Computed values

[r²SCAN] α-Al2O3 (space group R-3c), (H(i)–H(i)) defect complex, charge 0, Ci symmetry, local vibrational mode: the highest of 5, mainly a stretch of H-H: single-mode anharmonic fundamental ν_01 = 4543 1/cm, anharmonic first-overtone frequency = 8891 1/cm, anharmonic fundamental frequency with both H atoms replaced by D = 3255 1/cm, anharmonic H/D frequency ratio = 1.396, relative anharmonic shift from the harmonic wavenumber = -4.2 %
[PBE0-D3(BJ)//ωB97X-D3(BJ)] the gas-phase ion-pair formation e⁻ + YFCl2 → YFCl⁺ + Cl⁻ + e⁻ (remark: not checked against measurements): reaction threshold energy from thermochemistry at 0 K = 8.23 eV
[ωB97X-D3(BJ)] gaseous Hf(OtBu)4⁺, doublet, cation of: tetrakis(tert-butoxo)hafnium: Hirshfeld charge on Hf = 0.86 e, least positive Hirshfeld charge on one tert-butoxo ligand = -0.10 e, most positive Hirshfeld charge on one tert-butoxo ligand = 0.43 e, Hf Hirshfeld spin population = 0.01, lowest Hirshfeld spin population on one tert-butoxo ligand = 0.00, highest Hirshfeld spin population on one tert-butoxo ligand = 0.96
[r²SCAN] a-InGaZnO4 obtained at a quenching rate of 3 K ps⁻¹, Zn atom (bonded to 4 O; 2.44 Å from the defect) at interstitial H (charge +1; as a hydroxyl; nearest metals Zn at 2.4 Å, In at 2.7 Å, Zn at 2.9 Å, Ga at 3.0 Å and Zn at 3.0 Å) (remark: not checked against measurements; a learned potential made the glass; includes a lasting rearrangement of the glass; without the cell's charged background, about 0.2 eV higher per unit of positive charge; with the core hole its sign may differ): initial-state ΔBE(Zn 1s) vs. the Zn mean in the defect-free film = 0.09 eV, initial-state ΔBE(Zn 1s) vs. the same atom without the defect = 0.04 eV
[ωB97M-V//ωB97X-D3(BJ)] electron-induced dipolar dissociation of gaseous IrCl2Br into Cl⁻ and IrClBr⁺ (remark: not checked against measurements; a ground state's spin is unsure): reaction threshold energy from thermochemistry at 0 K = 8.73 eV
[rev-vdW-DF2] dissociation of adsorbed Si3H8 into adsorbed SiH3SiH2SiH2 and H on Ni/Si-terminated NiSi(010) (b < a < c setting) (remark: this method missed its lab check; the barrier may be too low, as DFT didn't follow the whole path): E_TS relative to the gas-phase reactant = -1.40 eV
[transition-state theory on rev-vdW-DF2//r²SCAN+rVV10] H-saturated 4H-SiC(0001) with single-bilayer steps, reaction Al(CH3)3(g) + H* → Al(CH3)2* + CH4(g) (exchange with a surface group; the two bonds swap partners) at a surface C atom at a step's edge, A = 2.62 nm² per surface cell (remark: not checked against measurements): log10 of the number of barrier crossings per second per free site from the gas at 1 Torr, 1100 °C = -4.2, log10 of the number of barrier crossings per second per free site from the gas at 1 Torr, 1350 °C = -3.4, log10 of the number of barrier crossings per second per free site from the gas at 1 Torr, 1600 °C = -2.7, log10[k(1100 °C)/s⁻¹], starting from the adsorbed state = 6.0
[RPBE] intermetallic YMgCu4 (space group F-43m) (remark: not checked against measurements): squared Drude plasma energy = 21.0 eV²
[LC-ωPBE-D3(BJ)/SMD//B3LYP-D4] aqueous cleavage of the Al-O bond of Al(OH)2(H2O)-OSi(OH)3 (a cluster model of a silicate of Al) by HO2⁻ (keeping its O-O bond), 3 extra explicit H2O, [etchant] = 1 M, incoming ligand coordinates to the metal first (remark: this method missed its lab check; the metal has fewer neighbors than in many solids, so may react far more easily than its film; the metal may hold too few waters; ωB97M-V's barriers on metals are below measured ones; forms with a further bridge, which can be much lower, were left out): effective activation Gibbs energy at 25 °C (maximum rise above the lowest preceding minimum, reactants included) = 67.3 kJ/mol, decadic logarithm of the Eyring–Polanyi rate per bond in s⁻¹ at 25 °C with etchant at 1 mol dm⁻³ = 1.0
[HSE06] SiO2 on Si(001) (model 3), O atom (bonded to 2 Si at 1.61 to 1.68 Å with an angle of 134°; 3.3 Å from the defect's centre; 0.8 Å into the amorphous SiO2 from the interface) at a Si dangling bond (backed by three Si) (charge -1; 0.6 Å into the Si from the interface) in a stack (remark: one small model of the interface): IAO partial charge on O in the ground state = -0.90 e
[r²SCAN ΔSCF] wurtzite AlN, point defect Al(i), charge -1, atom: N with 4 Al at 1.82 to 1.87 Å, 3.4 Å from the defect (remark: such values missed their lab check): N 1s core-level shift relative to the perfect crystal = -1.03 eV, initial-state N 1s binding-energy shift with respect to the pristine crystal = -0.95 eV, final-state contribution to the N 1s core-level shift relative to the perfect crystal = -0.08 eV
[r²SCAN+rVV10] bare W(110) surface, reaction [C2H6N]* + HfCpCl3 → Cl* + [C2H6N]Hf(C5H5)Cl2 (HfCpCl3 = trichloro(cyclopentadienyl)hafnium) at a full inhibitor layer of bis(dimethylamino)dimethylsilane (bound by SiMe2(NMe2)2 → SiC4H12N* + C2H6N*; 1.3 per nm²), A = 1.48 nm² per cell (remark: not checked against measurements; the separated products may be too high): energy of the separated products relative to the separated reactants = -0.12 eV